First-principles data

When a Ga atom (with a share of the trapped electrons; neighbours O at 1.87, 1.90 and 1.92 Å; nearest metal Zn at 2.51 Å; 1.81 Å from the defect) at an O vacancy (charge 0; the missing O was bonded to 1 In, 1 Ga and 1 Zn; nearest metals Zn at 1.6 Å, Ga at 1.8 Å, In at 2.5 Å, Zn at 2.6 Å and In at 3.1 Å) in low-density amorphous InGaZnO<sub>4</sub> (5.24 g/cm³) is calculated with r2SCAN (remark: such values missed their lab check; a learned potential made the glass), the quadrupole coupling C_Q of ⁷¹Ga is -13.3 MHz and the field-gradient asymmetry η is 0.60.
We ran r2SCAN with semicore states on a Ga atom (bonded to 5 O at 1.83 to 2.28 Å) in glassy Ga<sub>2</sub>O<sub>3</sub> (defect-free, melt-quenched sample 2) (remark: such values missed their lab check; a learned potential made the glass) and found that its quadrupole coupling C_Q of ⁷¹Ga is -16.6 MHz.